When a W substitutional on Al in wurtzite aluminium nitride in No. 186 (M_tot = 4 μ_B at q = -1, M_tot = 5 μ_B at q = -2) is calculated with HISS (remark: the carrier changes its orbital on the way; such barriers missed their lab check, and real ones can be far lower), the classical activation energy for electron capture at charge -1, from the CC diagram is 0.00 eV and the Marcus barrier for conduction-band electron capture by the -1 charge state is 0.01 eV. We ran HISS on interstitial F in CaF2 in Fm-3m (net spin 1 μB at charge 0 and 0 μB at charge -1) (remark: the carrier changes its orbital on the way; such barriers missed their lab check, and real ones can be far lower) and found that its classical activation energy for electron capture at charge 0, from the CC diagram is 1.81 eV and its Marcus barrier height for hole trapping at the defect with charge -1 is 0.00 eV. When a Ga vacancy paired with a Ca substitutional on Ga in β-gallium sesquioxide in No. 12 (first Ga site 4-coordinate by O, mean 1.84 Å, second Ga site 4-coordinate by O, mean 1.84 Å, spin-only moments 4 μB (charge +2) and 3 μB (charge +1), charge +1 in a higher-lying local minimum) is calculated with HISS (remark: it has rearranged away from the named sites; one charge is never the lowest (negative U); the same atoms are lower as another defect; the spin is unsure; from an extrapolated curve; such barriers missed their lab check, and real ones can be far lower), the classical activation energy for electron capture at charge +2, from the CC diagram is 1.13 eV. We ran DD-r2SCAN on interstitial H in 2H-WS2 in P63/mmc (net spin 0 μB at charge +1 and 1 μB at charge 0, in a metastable form at charge +1) (remark: one vibration describes it poorly; such barriers missed their lab check, and real ones can be far lower) and found that its height of the crossing point above the initial-state minimum in the configuration coordinate diagram, hole capture at q = 0 is 0.22 eV. When a Se substitutional on O in wurtzite zinc monoxide in No. 186 (M_tot = 0 μ_B at q = +2, M_tot = 1 μ_B at q = +1) is calculated with DD-r2SCAN (remark: one vibration describes it poorly; from an extrapolated curve; such barriers missed their lab check, and real ones can be far lower), the classical activation energy for electron capture at charge +2, from the CC diagram is 0.01 eV, the Marcus barrier for conduction-band electron capture by the +2 charge state is 0.07 eV and the Marcus barrier height for hole trapping at the defect with charge +1 is 0.26 eV. When Si on C's site next to a vacancy of C in 4H-SiC in P63mc (on the quasi-cubic site of C and the quasi-cubic site of C, net spin 1 μB at charge -1 and 0 μB at charge -2) is calculated with DD-r2SCAN (remark: the same atoms are lower as another defect; it has rearranged away from the named sites; the carrier changes its orbital on the way; one vibration describes it poorly; from an extrapolated curve; such barriers missed their lab check, and real ones can be far lower), the height of the crossing point above the initial-state minimum in the configuration coordinate diagram, hole capture at q = -2 is 1.69 eV. When a Ga vacancy paired with a Ca substitutional on Ga in alpha-gallium mononitride (net spin moment: 1 μB for charge -1, 2 μB for charge -2, metastable defect configuration for charge -2) is calculated with HISS (remark: one charge is never the lowest (negative U); the pair isn't bound at some charges; such barriers missed their lab check, and real ones can be far lower), the classical activation energy for electron capture at charge -1, from the CC diagram is 0.09 eV, the Marcus barrier for conduction-band electron capture by the -1 charge state is 0.08 eV and the Marcus barrier height for hole trapping at the defect with charge -2 is 1.36 eV. When an Os substitutional on Sn in cassiterite (tin(IV) oxide) (net spin moment: 2 μB for charge +2, 3 μB for charge +1, metastable defect configuration for charge +2) is calculated with HSE06 (remark: such barriers missed their lab check, and real ones can be far lower), the classical activation energy for electron capture at charge +2, from the CC diagram is 0.37 eV, the Marcus barrier for conduction-band electron capture by the +2 charge state is 0.45 eV, the height of the crossing point above the initial-state minimum in the configuration coordinate diagram, hole capture at q = +1 is 0.00 eV and the Marcus barrier height for hole trapping at the defect with charge +1 is 0.00 eV. We ran HSE06 on a H interstitial paired with a Hf substitutional on Al in alpha-aluminum(III) oxide in No. 167 (net spin moment: 0 μB for charge +2, 1 μB for charge +1, metastable defect configuration for charge +1) (remark: one charge is never the lowest (negative U); the pair isn't bound at some charges; from an extrapolated curve; such barriers missed their lab check, and real ones can be far lower) and found that its classical activation energy for electron capture at charge +2, from the CC diagram is 0.02 eV. When an In substitutional on Hf in polar orthorhombic hafnium(IV) oxide in No. 29 (M_tot = 0 μ_B at q = -1, M_tot = 1 μ_B at q = -2) is calculated with HSE06 (remark: one charge is never the lowest (negative U); from an extrapolated curve; such barriers missed their lab check, and real ones can be far lower), the classical activation energy for electron capture at charge -1, from the CC diagram is 0.21 eV and the Marcus barrier for conduction-band electron capture by the -1 charge state is 0.23 eV. We ran r2SCAN on C on O's site in hexagonal La2O3 in P-3m1 (net spin 0 μB at charge +4 and 1 μB at charge +3, in a metastable form at charge +4) (remark: one charge is never the lowest (negative U); the host also self-traps holes; such barriers missed their lab check, and real ones can be far lower) and found that its height of the crossing point above the initial-state minimum in the configuration coordinate diagram, hole capture at q = +3 is 0.11 eV and its Marcus barrier height for hole trapping at the defect with charge +3 is 0.11 eV. We ran HISS on a H interstitial paired with an O substitutional on N in beta-trisilicon tetranitride (N sublattice position coordinated by 3 Si atoms, mean separation 1.73 Å, total spin magnetization 0 μB (charge state +2), 1 μB (charge state +1)) (remark: one charge is never the lowest (negative U); the pair isn't bound at some charges; the carrier changes its orbital on the way; from an extrapolated curve; such barriers missed their lab check, and real ones can be far lower) and found that its classical activation energy for electron capture at charge +2, from the CC diagram is 0.02 eV, its Marcus barrier for conduction-band electron capture by the +2 charge state is 0.01 eV and its Marcus barrier height for hole trapping at the defect with charge +1 is 0.57 eV. We ran DD-r2SCAN on Se on O's site in monoclinic ZrO2 in P21/c (on the O site with 3 Zr neighbours at a mean 2.09 Å, net spin 0 μB at charge +2 and 1 μB at charge +1, in a metastable form at charge +2) (remark: it has rearranged away from the named sites; one charge is never the lowest (negative U); the host also self-traps holes; such barriers missed their lab check, and real ones can be far lower) and found that its height of the crossing point above the initial-state minimum in the configuration coordinate diagram, hole capture at q = +1 is 0.19 eV and its Marcus barrier height for hole trapping at the defect with charge +1 is 0.11 eV. When an O substitutional on As in zinc-blende gallium monoarsenide in No. 216 (M_tot = 0 μ_B at q = +1, M_tot = 1 μ_B at q = 0) is calculated with r2SCAN (remark: one charge is never the lowest (negative U); from an extrapolated curve; such barriers missed their lab check, and real ones can be far lower), the height of the crossing point above the initial-state minimum in the configuration coordinate diagram, hole capture at q = 0 is 0.11 eV. We ran r2SCAN on Sb on Y's site in cubic Y2O3 in Ia-3 (on the Y site with 6 O neighbours at a mean 2.28 Å, net spin 0 μB at charge 0 and 1 μB at charge -1, in a metastable form at charge -1) (remark: one charge is never the lowest (negative U); the host also self-traps holes; such barriers missed their lab check, and real ones can be far lower) and found that its height of the crossing point above the initial-state minimum in the configuration coordinate diagram, hole capture at q = -1 is 1.73 eV. When Zr on a lattice site in cubic diamond (carbon) (M_tot = 0 μ_B at q = 0, M_tot = 1 μ_B at q = -1) is calculated with HSE06 (remark: such barriers missed their lab check, and real ones can be far lower), the classical activation energy for electron capture at charge 0, from the CC diagram is 0.03 eV.